Formula, System, Theory, Remark, ΔE_diss(0 K) [eV]
gas-phase dissociation InMe(OEt) → InMe + OEt, -, PBE0-D3(BJ)//ωB97X-D3(BJ), not checked against measurements; a structure keeps a stray imaginary mode, 1.74
the gas-phase dissociation ZnH(SMe) → Zn(SMe) + H, -, PBE0-D3(BJ)//ωB97X-D3(BJ), not checked against measurements, 3.16
gas-phase dissociation AlCl3(NCMe) → AlCl3 + MeCN, NCMe: acetonitrile, B2GP-PLYP-D3(BJ)//ωB97X-D3(BJ), not checked against measurements, 1.27
the gas-phase dissociation SiF3(NMe2) → SiF2(NMe2) + F, -, ωB97M-V//ωB97X-D3(BJ), not checked against measurements, 6.99
cleavage of the PF–H bond in gas-phase PHF, -, r2SCAN-D4//ωB97X-D3(BJ), not checked against measurements, 3.03
cleavage of the NbF₂Cl₂–F bond in gas-phase NbF₃Cl₂, -, PBE0-D3(BJ)//ωB97X-D3(BJ), not checked against measurements, 4.74
cleavage of the SeH–H bond in gas-phase H₂Se, -, PBE0-D3(BJ)//ωB97X-D3(BJ), not checked against measurements, 3.23
cleavage of the AlI₂–Br bond in gas-phase AlBrI₂, -, CCSD(T)//ωB97X-D3(BJ), not checked against measurements, 4.12
gas-phase dissociation SiMe2(SiMe3) → SiMe2 + SiMe3, -, CCSD(T)//ωB97X-D3(BJ), not checked against measurements, 2.35
cleavage of the SiH(NH₂)–H bond in gas-phase SiH₂(NH₂), -, PBE0-D3(BJ)//ωB97X-D3(BJ), not checked against measurements, 2.25
SnF₄(NH₃)(g) dissociating to SnF₄(g) and NH₃(g), -, B2GP-PLYP-D3(BJ)//ωB97X-D3(BJ), not checked against measurements, 1.18
the gas-phase dissociation Si(NH2)(OMe) → Si(NH2) + OCH3, -, ωB97M-V//ωB97X-D3(BJ), not checked against measurements, 4.63
gas-phase dissociation BF3(OMe2) → BF3 + Me2O, -, CCSD(T)//ωB97X-D3(BJ), not checked against measurements, 0.61
gas-phase dissociation InMe(OSiMe3) → InMe + OSiMe3, -, B2GP-PLYP-D3(BJ)//ωB97X-D3(BJ), not checked against measurements, 2.75
gas-phase dissociation GaMe2(OH) → GaMe2 + OH, -, PBE0-D3(BJ)//ωB97X-D3(BJ), not checked against measurements, 4.51
gas-phase dissociation InCl(OMe) → InCl + OCH3, -, ωB97M-V//ωB97X-D3(BJ), not checked against measurements, 0.98
gas-phase dissociation c-C4H6F2 → C4H5F2 (SMILES FC1(F)[CH]CC1) + H, "parent molecule: 1,1-difluorocyclobutane", B2GP-PLYP-D3(BJ)//ωB97X-D3(BJ), not checked against measurements, 4.22
cleavage of the GaFCl–Cl bond in gas-phase GaFCl₂, -, CCSD(T)//ωB97X-D3(BJ), not checked against measurements, 4.17
Cu(OAc)₂(g) dissociating to Cu(OAc)(g) and OAc(g), -, r2SCAN-D4//ωB97X-D3(BJ), not checked against measurements, 3.83
the gas-phase dissociation AlH(SiMe3) → AlH + SiMe3, -, B2GP-PLYP-D3(BJ)//ωB97X-D3(BJ), not checked against measurements, 1.54
gas-phase dissociation BMe2(iPr) → BMe(iPr) + CH3, -, PBE0-D3(BJ)//ωB97X-D3(BJ), not checked against measurements, 4.28
cleavage of the IrH₂–Cl bond in gas-phase IrH₂Cl, -, r2SCAN-D4//ωB97X-D3(BJ), not checked against measurements, 3.54
the gas-phase dissociation CO(OH)2 → C(OH)2 + O, parent molecule: carbonic acid, CCSD(T)//ωB97X-D3(BJ), not checked against measurements, 6.65
gas-phase dissociation GaH(OEt) → Ga(OEt) + H, -, ωB97M-V//ωB97X-D3(BJ), not checked against measurements, 1.00
the gas-phase dissociation (SiF3)2O → SiF3OSiF2 + F, parent molecule: hexafluorodisiloxane, r2SCAN-D4//ωB97X-D3(BJ), not checked against measurements, 6.86
the gas-phase dissociation VCl3(NCO) → VCl2(NCO) + Cl, -, B2GP-PLYP-D3(BJ)//ωB97X-D3(BJ), not checked against measurements; an electronic state is unsure, 3.44
the gas-phase dissociation GaH2(OMe) → GaH(OMe) + H, -, PBE0-D3(BJ)//ωB97X-D3(BJ), not checked against measurements, 3.22
the gas-phase dissociation WCp(NO) → WCp + NO, -, PBE0-D3(BJ)//ωB97X-D3(BJ), not checked against measurements; a ground state's spin is unsure; a structure keeps a stray imaginary mode, 3.93
dissociation of gaseous NO into N and O atoms, -, r2SCAN-D4//ωB97X-D3(BJ), not checked against measurements, 6.46
cleavage of the ZrF₃–H bond in gas-phase ZrHF₃, -, PBE0-D3(BJ)//ωB97X-D3(BJ), not checked against measurements, 3.01
the gas-phase dissociation CH2=C=O → CH2C + O, parent molecule: ketene, ωB97M-V//ωB97X-D3(BJ), not checked against measurements, 7.27
gas-phase dissociation Hmmp → mmp + H, "parent molecule: 1-methoxy-2-methyl-2-propanol, mmp: 1-methoxy-2-methyl-2-propoxyl radical", PBE0-D3(BJ)//ωB97X-D3(BJ), not checked against measurements, 4.31